crystal  symmetry  system  method  a-axis lattice constant [Å]  lattice parameter c [Å]  average distance from the dopant site to its 11 nearest neighbors [Å]  ΔV/V (per-atom volumes) [%]
Ti₅Sn₃  P6₃/mcm  substitutional Ge on the Sn site, on 1 of 12 sublattice sites  DFT-r2SCAN  8.007  5.411  2.825  -1.242